We ran HSE06 hybrid DFT on the (100) surface of SrGe2B2O8 [Pnma] (ending in O (out of 3 O) over 2 B, 2 O (out of 3 O) and 2 O, from the bulk band edges) and found that its E_vac − E_CBM is 2.06 eV.
We ran HSE06 hybrid DFT on SnSe5 (40-1) [#12] (terminated by Se over Se, Sn and Se, from the bulk band edges) and found that its E_vac − E_CBM is 5.53 eV.
When c-HfO2 (211) (terminated by O (out of HfO2) over HfO (out of HfO2) and HfO2, from the bulk band edges) is calculated with HSE06 hybrid DFT, the E_vac − E_CBM is 2.94 eV. Measurements on HfO2 (phase not stated) find an electron affinity of 2.5 eV.
We ran r2SCAN meta-GGA on cubic ZnIn2S4 (100) (terminated by a half-occupied layer of Zn over In2S4, from the bulk band edges) and found that its E_vac − E_CBM is 4.53 eV.
We ran HSE06 hybrid DFT on Ba3SrMo4O16 (001) [#1] (terminated by Sr over O, from the bulk band edges) and found that its E_vac − E_CBM is 1.56 eV.
When C13H10CdFNO5 (-111) [#2] (terminated by O (out of C2O2) over CHO (out of C2H5O2F), CH4OF (out of C2H5O2F), C2O (out of C2O2) and 2 C, from the bulk band edges) is calculated with HSE06 hybrid DFT, the E_vac − E_CBM is 3.30 eV.
When LaScF6 (100) [#225] (terminated by F over LaScF4, from the bulk band edges) is calculated with r2SCAN meta-GGA, the E_vac − E_CBM is 3.40 eV.
We ran r2SCAN meta-GGA on WO3 (010) [#14] (terminated by W over O, from the bulk band edges) and found that its E_vac − E_CBM is 6.46 eV.
We ran r²SCAN+rVV10 on cubic K2TeCl6 (311) (terminated by Cl (out of KCl3) over KCl2 (out of KCl3) and Te, from the bulk band edges) and found that its E_vac − E_CBM is 3.99 eV.
We ran r2SCAN meta-GGA on NaSr3SbO6 (11-20) [#167] (terminated by 2 Sr over 2 O, from the bulk band edges) and found that its E_vac − E_CBM is 0.31 eV.
We ran r²SCAN+rVV10 on Ba3P2 (110) [#122] (terminated by a half-occupied layer of P over Ba, from the bulk band edges) and found that its E_vac − E_CBM is 2.72 eV.
We ran r2SCAN meta-GGA on Ba2ZrTiO6 (210) [#225] (terminated by a half-occupied layer of Ba2O2 over ZrTiO4, from the bulk band edges) and found that its E_vac − E_CBM is 3.04 eV.
When cubic Ag2O (111) (terminated by O over 4 Ag, from the bulk band edges) is calculated with HSE06 hybrid DFT, the E_vac − E_CBM is 4.53 eV.
We ran HSE06 hybrid DFT on Cs4Re6(CN)4S9 (11-1) [#2] (terminated by 2 N (out of CsN2S2) over Cs (out of Cs2S2), 2 C, CsS2 (out of Cs2S2), 2 S, 2 Re, CsS2 (out of CsN2S2) and CsN2S2, from the bulk band edges) and found that its E_vac − E_CBM is 3.15 eV.
We ran r²SCAN+rVV10 on CaSn4Te5 (001) [#139] (terminated by SnTe over SnTe and CaTe, from the bulk band edges) and found that its E_vac − E_CBM is 3.55 eV.
When Ca2ZnAsN (10-1) [#11] (terminated by As over CaZn, from the bulk band edges) is calculated with r2SCAN meta-GGA, the E_vac − E_CBM is 2.50 eV.
When ilmenite CdSnO3 (0001) (terminated by Cd over 3 O, from the bulk band edges) is calculated with r2SCAN meta-GGA, the E_vac − E_CBM is 4.61 eV.
When trirutile LiFe2F6 (110) [#102] (terminated by 3 F over Li2Fe4F6, from the bulk band edges) is calculated with r²SCAN+U, the E_vac − E_CBM is 5.11 eV.
We ran HSE06 hybrid DFT on Ba2MnTeO6 (100) [#225] (terminated by a half-occupied layer of Ba over O, from the bulk band edges) and found that its E_vac − E_CBM is 1.19 eV.
We ran r2SCAN meta-GGA on the (10-11) surface of Ca2MgO3 [P-3m1] (ending in half a plane of Ca over O and Ca, from the bulk band edges) and found that its E_vac − E_CBM is -0.77 eV.
We ran r2SCAN meta-GGA on the (10-1) surface plane of AlSiO3(OH) [#14] (terminated by O over H, from the bulk band edges) and found that its E_vac − E_CBM is 1.12 eV.
When the (001) surface of MgHf2O5 [Cmcm] (ending in O over HfO, from the bulk band edges) is calculated with r2SCAN meta-GGA, the E_vac − E_CBM is 1.31 eV.
We ran HSE06 hybrid DFT on BiTiTaO6 (10-12) [#163] (terminated by 2 O over 2 O and TiTa, from the bulk band edges) and found that its E_vac − E_CBM is 3.69 eV.
We ran HSE06 hybrid DFT on ordered Ge0.25Si0.75 (100) [#115] (terminated by a half-occupied layer of Si over GeSi, from the bulk band edges) and found that its E_vac − E_CBM is 4.55 eV.